Simulation summary

r2SCAN+rVV10 predicts that F3 O1 Sb1 in P$\bar{1}$ has a specific heat at constant volume at 298 K of 0.496 kJ/(kg K).